Calculated properties

| compound | case | theory | remark | Bader charge state (average net charge) of newly added H attached to 1 O [e] | mean H-O bond length for added hydrogen bonded to 1 O [Å] |
|---|---|---|---|---|---|
| initially bare α-MoO3(010), after adsorbing 3.1 HCl per nm² | 1.29 nm² cell | r²SCAN+rVV10 | a rebuilt layer, which a real surface needn't reach; the slab may be too thin | 0.64 | 0.991 |